transition-state theory on RPBE//r²SCAN+rVV10 gives the reaction Ti(NMe2)3* → Ti(NMe2)2* + NMe2* (further dissociation; following Ti(NMe2)4 → Ti(NMe2)3* + NMe2*; the grafted Ti is bonded to three Al of the surface) on uncovered Al(111) surface (surface cell area 1.10 nm²) (remark: not checked against measurements; a structure isn't fully relaxed) a log10 of the rate constant of crossing the barrier in s⁻¹ (100 °C) of 3.1, a log10 of the rate constant of crossing the barrier in s⁻¹ (200 °C) of 5.1, a log10 of the rate constant of crossing the barrier in s⁻¹ (300 °C) of 6.4 and a log10 of the rate constant of crossing the barrier in s⁻¹ (400 °C) of 7.3.
transition-state theory on rev-vdW-DF2//r²SCAN+rVV10 predicts that the reaction N-H* + AlCl3 → N-AlCl2* + HCl (first ligand exchange) on TiN(111), with a full layer of NH in the places of the next N (0.93 nm² cell) (remark: r2SCAN+rVV10 missed its lab check on barriers; the products lie above the transition state) has a log10 of the rate constant of crossing the barrier in s⁻¹ (from the adsorbed state, 100 °C) of 2.5, a log10 of the rate constant of crossing the barrier in s⁻¹ (from the adsorbed state, 200 °C) of 4.6, a log10 of the rate constant of crossing the barrier in s⁻¹ (from the adsorbed state, 300 °C) of 6.0 and a log10 of the rate constant of crossing the barrier in s⁻¹ (from the adsorbed state, 400 °C) of 7.0.
transition-state theory on r²SCAN+rVV10 predicts that the etch step *OH + *OH → *O + H2O(g) (H2O forming from OH and a neighbouring OH; once the site has reacted with 2 HCl) on pristine monoclinic ZrO2(001) (1.07 nm² supercell) (remark: not checked against measurements; the initial surface may have a lower form; the products lie above the transition state; the surface is metastable, as it has a lower form) has a log10 of the rate constant of crossing the barrier in s⁻¹ (25 °C) of -7.2, a log10 of the rate constant of crossing the barrier in s⁻¹ (250 °C) of 1.5 and a log10 of the rate constant of crossing the barrier in s⁻¹ (600 °C) of 6.1.
transition-state theory on HSE06-D3(BJ)//r²SCAN+rVV10 gives the etch step (*Ge)GeBr3 + HF(g) + H2O(g) → *GeH + GeBr3F(g) + H2O(g) (HF breaking the last Ge-Ge back bond, with H2O as the proton's relay) on hydrogen-terminated germanium (111) with one Ge-H bond per top-layer atom (1.25 nm² supercell) (remark: r2SCAN+rVV10 missed its lab check on barriers; a lower path may exist) a log10 of the rate constant of crossing the barrier in s⁻¹ (from the adsorbed state, 25 °C) of -34.9, a log10 of the rate constant of crossing the barrier in s⁻¹ (from the adsorbed state, 250 °C) of -15.1 and a log10 of the rate constant of crossing the barrier in s⁻¹ (from the adsorbed state, 600 °C) of -4.5.
transition-state theory on r²SCAN+rVV10 gives the reaction AlMe3 → AlMe2* + Me* (dissociative adsorption) on bare GaAs(110) (1.35 nm² cell) (remark: this method missed its lab check on barriers) a log10 of the rate constant of crossing the barrier in s⁻¹ (from the adsorbed state, 100 °C) of 9.5, a log10 of the rate constant of crossing the barrier in s⁻¹ (from the adsorbed state, 200 °C) of 10.2, a log10 of the rate constant of crossing the barrier in s⁻¹ (from the adsorbed state, 300 °C) of 10.7 and a log10 of the rate constant of crossing the barrier in s⁻¹ (from the adsorbed state, 400 °C) of 11.0.
transition-state theory on r²SCAN+rVV10 gives the etch step (*O)2SiF2 + HF(g) → (*O)SiF3 + *OH (HF breaking the Si-O back bond, with a neighbouring group of the surface as the proton's relay; once the site has reacted with 1 HF) on amorphous SiO2 surface bearing 1.4 free OH groups per square nanometer (at the Si atom initially bonded to two F (1.58, 1.58 Å) and two O (1.59, 1.60 Å), 1.60 Å bond cleaved, 1.45 nm² surface cell) (remark: this method missed its lab check on barriers; in some methods the barrier is that of a needless saddle; one patch of a glass that a learned potential made; one site of one small amorphous model; other bonds change too; the surface is metastable, as it has a lower form) a log10 of the rate constant of crossing the barrier in s⁻¹ (from the adsorbed state, 25 °C) of -9.7, a log10 of the rate constant of crossing the barrier in s⁻¹ (from the adsorbed state, 250 °C) of 0.0 and a log10 of the rate constant of crossing the barrier in s⁻¹ (from the adsorbed state, 600 °C) of 5.2.
transition-state theory on r²SCAN+rVV10 gives the reaction MoCl5 → MoCl4* + Cl* (dissociative adsorption) on uncovered Cu(100) surface (surface cell area 1.01 nm²) (remark: this method missed its lab check on barriers; the saddle may be that of another motion) a log10 of the rate constant of crossing the barrier in s⁻¹ (from the adsorbed state, 100 °C) of 9.6, a log10 of the rate constant of crossing the barrier in s⁻¹ (from the adsorbed state, 200 °C) of 10.3, a log10 of the rate constant of crossing the barrier in s⁻¹ (from the adsorbed state, 300 °C) of 10.8 and a log10 of the rate constant of crossing the barrier in s⁻¹ (from the adsorbed state, 400 °C) of 11.1.
transition-state theory on RPBE//r²SCAN+rVV10 gives the reaction Bi (adatom) + Si (top layer) → Bi (top layer) + Si (adatom) (an adatom's exchange into the top layer) on clean Si0.75Ge0.25(001)-(2×1), coherently strained to the Si lattice constant (−1.0%) (surface cell area 2.36 nm²) (remark: not checked against measurements; one random arrangement of the alloy) a log10 of the rate constant of crossing the barrier in s⁻¹ (400 °C) of 3.7, a log10 of the rate constant of crossing the barrier in s⁻¹ (600 °C) of 5.9, a log10 of the rate constant of crossing the barrier in s⁻¹ (800 °C) of 7.2 and a log10 of the rate constant of crossing the barrier in s⁻¹ (1000 °C) of 8.2.
transition-state theory on HSE06-D3(BJ)//r²SCAN+rVV10 predicts that the reaction Mg (adatom) + Al (top layer) → Mg (top layer) + Al (adatom) (an adatom's exchange into the top layer) on clean AlAs(110) (1.36 nm² cell) (remark: not checked against measurements) has a log10 of the rate constant of crossing the barrier in s⁻¹ (400 °C) of 1.4, a log10 of the rate constant of crossing the barrier in s⁻¹ (550 °C) of 3.5 and a log10 of the rate constant of crossing the barrier in s⁻¹ (700 °C) of 5.0.
transition-state theory on RPBE//r²SCAN+rVV10 predicts that the reaction O-H* + O-HfCl3* → (O)2HfCl2* + HCl (later ligand exchange; following O-H* + HfCl4 → O-HfCl3* + HCl; the grafted Hf is bonded to one O and one OH of the surface) on amorphous HfO2 with 6.7 OH/nm² (surface cell area 1.19 nm²) (remark: r2SCAN+rVV10 missed its lab check on barriers; a higher saddle may lie on the way; may be largely strain; one patch of a glass that a learned potential made) has a log10 of the rate constant of crossing the barrier in s⁻¹ (100 °C) of -1.7, a log10 of the rate constant of crossing the barrier in s⁻¹ (200 °C) of 1.2, a log10 of the rate constant of crossing the barrier in s⁻¹ (300 °C) of 3.1 and a log10 of the rate constant of crossing the barrier in s⁻¹ (400 °C) of 4.4.
transition-state theory on rev-vdW-DF2//r²SCAN+rVV10 gives the ligand transfer F* + B(CH3)3 → CH3* + BF(CH3)2, which hands CH3 to a top Al atom (originally bonded to 5 F) on α-AlF3(01-12) at its fivefold site (1.92 nm² cell) (remark: r2SCAN+rVV10 missed its lab check on barriers; the products lie above the transition state) a log10 of the rate constant of crossing the barrier in s⁻¹ (from the adsorbed state, 150 °C) of 4.9, a log10 of the rate constant of crossing the barrier in s⁻¹ (from the adsorbed state, 250 °C) of 6.3 and a log10 of the rate constant of crossing the barrier in s⁻¹ (from the adsorbed state, 350 °C) of 7.3.
transition-state theory on rev-vdW-DF2//r²SCAN+rVV10 predicts that the etch step (*Ge)GeCl3 + *Ge-Cl → *Ge + *Ge + GeCl4(g) (GeCl4 leaving, with a neighbour's Cl; once the site has reacted with 2 Cl2) on Si0.5Ge0.5(100)-(2×1), with one Cl on each dimer atom (at a site where one Ge atom starts bonded to Cl at 2.17, Cl at 2.17, Cl at 2.18, Ge at 2.57 Å, 1.22 nm² cell) (remark: r2SCAN+rVV10 missed its lab check on barriers; a lower path may exist; includes the strain of a crowded layer; one random arrangement of the alloy) has a log10 of the rate constant of crossing the barrier in s⁻¹ (from an intermediate, 25 °C) of 0.4, a log10 of the rate constant of crossing the barrier in s⁻¹ (from an intermediate, 250 °C) of 5.7 and a log10 of the rate constant of crossing the barrier in s⁻¹ (from an intermediate, 600 °C) of 8.5.
transition-state theory on rev-vdW-DF2//r²SCAN+rVV10 gives the reaction SiH2Cl* → SiH2* + Cl* (further dissociation; following SiH2Cl2 → SiH2Cl* + Cl*; the grafted Si is bonded to three Co of the surface) on bare Co(0001) (0.84 nm² cell) (remark: not checked against measurements) a log10 of the rate constant of crossing the barrier in s⁻¹ (100 °C) of 9.8, a log10 of the rate constant of crossing the barrier in s⁻¹ (200 °C) of 10.4, a log10 of the rate constant of crossing the barrier in s⁻¹ (300 °C) of 10.8 and a log10 of the rate constant of crossing the barrier in s⁻¹ (400 °C) of 11.1.
transition-state theory on RPBE//r²SCAN+rVV10 predicts that the ligand transfer O* + BF3 → O-BF2* + F*, which hands F to a top Y atom (originally bonded to 5 O) on clean Y2O3(111) surface of the bixbyite phase (surface unit cell of 1.94 nm²) (remark: not checked against measurements; the ligand ends on another atom) has a log10 of the rate constant of crossing the barrier in s⁻¹ (from the adsorbed state, 150 °C) of 8.9, a log10 of the rate constant of crossing the barrier in s⁻¹ (from the adsorbed state, 250 °C) of 9.8 and a log10 of the rate constant of crossing the barrier in s⁻¹ (from the adsorbed state, 350 °C) of 10.5.
transition-state theory on ωB97M-V//r²SCAN+rVV10 gives the reaction CH3* + H* → CH4(g) (recombinative desorption) at two bonded surface atoms (B-CH3 and N-H) on otherwise uncovered (10-10) surface of GaN (surface cell area 1.32 nm²) (remark: r2SCAN+rVV10 missed its lab check on barriers) a log10 of the rate constant of crossing the barrier in s⁻¹ (700 °C) of 2.3, a log10 of the rate constant of crossing the barrier in s⁻¹ (900 °C) of 4.2 and a log10 of the rate constant of crossing the barrier in s⁻¹ (1100 °C) of 5.6.
transition-state theory on ωB97M-V//r²SCAN+rVV10 gives the reaction CH3* + H* → CH4(g) (recombinative desorption) at two bonded surface atoms (Al-CH3 and As-H) on otherwise uncovered (110) surface of GaAs (surface cell area 1.35 nm²) (remark: r2SCAN+rVV10 missed its lab check on barriers; a higher saddle may lie on the way) a log10 of the rate constant of crossing the barrier in s⁻¹ (400 °C) of 0.4, a log10 of the rate constant of crossing the barrier in s⁻¹ (550 °C) of 2.7 and a log10 of the rate constant of crossing the barrier in s⁻¹ (700 °C) of 4.3.
transition-state theory on RPBE//r²SCAN+rVV10 predicts that the etch step (*N)2GeF2 + HF(g) + H2O(g) → (*N)GeF3···*NH + H2O(g) (HF adding across the Ge-N back bond, with H2O as the proton's relay; once the site has reacted with 1 HF; Ge in place of the reacting Si atom; the site also has a dative bond to *NH2) on β-Si3N4(0001) with 6.0 × 10¹⁴ NH2/cm² and 6.0 × 10¹⁴ NH/cm² (1.50 nm² supercell) (remark: r2SCAN+rVV10 missed its lab check on barriers; a higher saddle may lie on the way) has a log10 of the rate constant of crossing the barrier in s⁻¹ (from the adsorbed state, 25 °C) of -6.2, a log10 of the rate constant of crossing the barrier in s⁻¹ (from the adsorbed state, 250 °C) of 1.9 and a log10 of the rate constant of crossing the barrier in s⁻¹ (from the adsorbed state, 600 °C) of 6.2.
transition-state theory on rev-vdW-DF2//r²SCAN+rVV10 gives the reaction N-H* + InMe3 → N-InMe2* + CH4 (first ligand exchange) on (10-10) surface of GaN with one NH2 group on each outermost gallium atom and one hydrogen atom on each outermost nitrogen atom (0.99 nm² surface cell) (remark: r2SCAN+rVV10 missed its lab check on barriers; a lower path may exist) a log10 of the rate constant of crossing the barrier in s⁻¹ (from the adsorbed state, 100 °C) of -3.4, a log10 of the rate constant of crossing the barrier in s⁻¹ (from the adsorbed state, 200 °C) of 0.1, a log10 of the rate constant of crossing the barrier in s⁻¹ (from the adsorbed state, 300 °C) of 2.4 and a log10 of the rate constant of crossing the barrier in s⁻¹ (from the adsorbed state, 400 °C) of 4.0.
transition-state theory on RPBE//r²SCAN+rVV10 gives the reaction SiH3* → SiH2* + H* (decomposition of an adsorbed fragment; the group's H moves to a surface Ge atom that is three or more bonds from its site, and its Si atom bonds to a surface Ge atom that is two bonds from its site) at the two atoms of one dimer (Ge-SiH3 and Sn-H) on otherwise clean Ge(001)-2×1 (2.56 nm² cell) (remark: r2SCAN+rVV10 missed its lab check on barriers; a bare dimer is flat rather than buckled in some state; a spin crossing wasn't calculated; a structure isn't fully relaxed) a log10 of the rate constant of crossing the barrier in s⁻¹ (300 °C) of 0.7, a log10 of the rate constant of crossing the barrier in s⁻¹ (400 °C) of 2.5 and a log10 of the rate constant of crossing the barrier in s⁻¹ (500 °C) of 3.8.
transition-state theory on RPBE//r²SCAN+rVV10 predicts that the reaction OMe* → H2C=O* + H* (ligand's decomposition on a metal; following MeOH → OMe* + H) on uncovered Ta(110) surface (surface cell area 1.23 nm²) has a log10 of the rate constant of crossing the barrier in s⁻¹ (100 °C) of 1.7, a log10 of the rate constant of crossing the barrier in s⁻¹ (200 °C) of 4.0, a log10 of the rate constant of crossing the barrier in s⁻¹ (300 °C) of 5.4 and a log10 of the rate constant of crossing the barrier in s⁻¹ (400 °C) of 6.5.
transition-state theory on r²SCAN+rVV10 predicts that the reaction O-TaCl4* + H2O → O-TaCl3(OH)* + HCl (co-reactant's ligand exchange; following O-H* + TaCl5 → O-TaCl4* + HCl; the grafted Ta is bonded to one O and two OH of the surface) on hydroxylated α-Al2O3(0001), with 15.3 bridging OH per nm² (1.37 nm² cell) (remark: this method missed its lab check on barriers; a higher saddle may lie on the way; a lower path may exist) has a log10 of the rate constant of crossing the barrier in s⁻¹ (from the adsorbed state, 300 °C) of 4.0 and a log10 of the rate constant of crossing the barrier in s⁻¹ (from the adsorbed state, 400 °C) of 5.1.
transition-state theory on r²SCAN+rVV10 gives the reaction MoCl4* → MoCl3* + Cl* (further dissociation; following MoCl5 → MoCl4* + Cl*; the grafted Mo is bonded to three Rh of the surface) on uncovered Rh(111) surface (surface cell area 0.99 nm²) (remark: not checked against measurements; r2SCAN+rVV10's magnetism here may be an artefact) a log10 of the rate constant of crossing the barrier in s⁻¹ (100 °C) of 8.8, a log10 of the rate constant of crossing the barrier in s⁻¹ (200 °C) of 9.7, a log10 of the rate constant of crossing the barrier in s⁻¹ (300 °C) of 10.2 and a log10 of the rate constant of crossing the barrier in s⁻¹ (400 °C) of 10.6.
transition-state theory on RPBE//r²SCAN+rVV10 gives the reaction O-H* + AlMe2(OiPr) → O-AlMe(OiPr)* + CH4 (first ligand exchange) on amorphous Ta2O5 with 4.7 OH per nm² (1.27 nm² cell) (remark: r2SCAN+rVV10 missed its lab check on barriers; one patch of a glass that a learned potential made) a log10 of the rate constant of crossing the barrier in s⁻¹ (from the adsorbed state, 100 °C) of 6.9, a log10 of the rate constant of crossing the barrier in s⁻¹ (from the adsorbed state, 200 °C) of 7.9, a log10 of the rate constant of crossing the barrier in s⁻¹ (from the adsorbed state, 300 °C) of 8.5 and a log10 of the rate constant of crossing the barrier in s⁻¹ (from the adsorbed state, 400 °C) of 9.0.
transition-state theory on ωB97M-V//r²SCAN+rVV10 predicts that the reaction Ga(C2H5)2* → GaC2H5* + H* + C2H4(g) (β-hydride elimination; the group's β H atom goes to a surface Ga atom that is three or more bonds from its site) at two bonded surface atoms (Ga-H and Sb-Ga(C2H5)2) on otherwise clean GaSb(110) (1.58 nm² cell) (remark: not checked against measurements) has a log10 of the rate constant of crossing the barrier in s⁻¹ (400 °C) of 1.3, a log10 of the rate constant of crossing the barrier in s⁻¹ (550 °C) of 3.4 and a log10 of the rate constant of crossing the barrier in s⁻¹ (700 °C) of 4.9.
transition-state theory on HSE06-D3(BJ)//r²SCAN+rVV10 gives the ligand transfer Cl* + SiI(CH3)3 → I* + SiCl(CH3)3, which hands I to a top Mg atom (originally bonded to 5 Cl) on (10-14)-oriented MgCl2 surface (surface unit cell of 1.56 nm²) (remark: r2SCAN+rVV10 missed its lab check on barriers) a log10 of the rate constant of crossing the barrier in s⁻¹ (from the adsorbed state, 150 °C) of -1.7, a log10 of the rate constant of crossing the barrier in s⁻¹ (from the adsorbed state, 250 °C) of 1.0 and a log10 of the rate constant of crossing the barrier in s⁻¹ (from the adsorbed state, 350 °C) of 2.8.
transition-state theory on r²SCAN+rVV10 gives the ligand transfer F* + TiCl4 → Cl* + TiFCl3, which hands Cl to a top La atom (originally bonded to 9 F; already with 2 Cl in place of as many F) on (0001)-oriented LaF3 surface (surface unit cell of 1.33 nm²) (remark: this method missed its lab check on barriers; a higher saddle may lie on the way; other bonds change too; the products lie above the transition state) a log10 of the rate constant of crossing the barrier in s⁻¹ (from the adsorbed state, 150 °C) of 9.2, a log10 of the rate constant of crossing the barrier in s⁻¹ (from the adsorbed state, 250 °C) of 9.9 and a log10 of the rate constant of crossing the barrier in s⁻¹ (from the adsorbed state, 350 °C) of 10.4.
transition-state theory on RPBE//r²SCAN+rVV10 predicts that the reaction O-SnI3* + H2O → O-SnI2(OH)* + HI (co-reactant's ligand exchange; following O-H* + SnI4 → O-SnI3* + HI; the grafted Sn is bonded to one O and one OH of the surface) on hydroxylated bixbyite In2O3(111) surface with a bridging OH density of 3.4 nm⁻² (surface cell area 1.78 nm²) (remark: r2SCAN+rVV10 missed its lab check on barriers; a higher saddle may lie on the way; a lower path may exist; the barrier may be largely the molecule's release from another site) has a log10 of the rate constant of crossing the barrier in s⁻¹ (from the adsorbed state, 400 °C) of 4.0.
transition-state theory on HSE06-D3(BJ)//r²SCAN+rVV10 gives the reaction SbH2* → SbH* + H* (decomposition of an adsorbed fragment; the group's H moves to a surface Si atom that is three or more bonds from its site, and its Sb atom bonds to a surface Si atom that is bonded to its site) at the two atoms of one dimer (Si-SbH2 and Si-H) on Si(001)-(2×1) with no spectator adsorbates around the reaction site (surface cell area 2.36 nm²) (remark: r2SCAN+rVV10 missed its lab check on barriers; a bare dimer is flat rather than buckled in some state; a spin crossing wasn't calculated; its electronic state is in doubt; the forward barrier counts from a state in which a bond has already changed) a log10 of the rate constant of crossing the barrier in s⁻¹ (from an intermediate, 400 °C) of 7.0, a log10 of the rate constant of crossing the barrier in s⁻¹ (from an intermediate, 600 °C) of 8.3, a log10 of the rate constant of crossing the barrier in s⁻¹ (from an intermediate, 800 °C) of 9.1 and a log10 of the rate constant of crossing the barrier in s⁻¹ (from an intermediate, 1000 °C) of 9.6.
transition-state theory on HSE06-D3(BJ)//r²SCAN+rVV10 gives the reaction O-GaEt2* + N2O → O-GaEt(OEt)* + N2 (oxidant's insertion; following O-H* + GaEt3 → O-GaEt2* + C2H6; the grafted Ga is bonded to one O and one OH of the surface) on β-Ga2O3(010), hydroxylated, terminal OH 5.8 nm⁻², bridging OH 5.8 nm⁻² (surface cell area 1.37 nm²) (remark: not checked against measurements) a log10 of the rate constant of crossing the barrier in s⁻¹ (from the adsorbed state, 300 °C) of -7.2 and a log10 of the rate constant of crossing the barrier in s⁻¹ (from the adsorbed state, 400 °C) of -4.2.
transition-state theory on r²SCAN+rVV10 predicts that the reaction H2S → SH* + H* (dissociative adsorption) on uncovered rutile TiO2(110) (surface cell area 1.15 nm²) (remark: this method missed its lab check on barriers; sensitive to the slab's thickness) has a log10 of the rate constant of crossing the barrier in s⁻¹ (from the adsorbed state, 100 °C) of 11.4, a log10 of the rate constant of crossing the barrier in s⁻¹ (from the adsorbed state, 200 °C) of 11.6, a log10 of the rate constant of crossing the barrier in s⁻¹ (from the adsorbed state, 300 °C) of 11.6 and a log10 of the rate constant of crossing the barrier in s⁻¹ (from the adsorbed state, 400 °C) of 11.7.
transition-state theory on rev-vdW-DF2//r²SCAN+rVV10 predicts that the reaction N2H4 → NHNH2* + H* (dissociative adsorption) on bare wurtzite ZnO(10-10) (1.34 nm² cell) (remark: r2SCAN+rVV10 missed its lab check on barriers; a lower path may exist) has a log10 of the rate constant of crossing the barrier in s⁻¹ (from the adsorbed state, 100 °C) of 5.1, a log10 of the rate constant of crossing the barrier in s⁻¹ (from the adsorbed state, 200 °C) of 6.8, a log10 of the rate constant of crossing the barrier in s⁻¹ (from the adsorbed state, 300 °C) of 7.9 and a log10 of the rate constant of crossing the barrier in s⁻¹ (from the adsorbed state, 400 °C) of 8.7.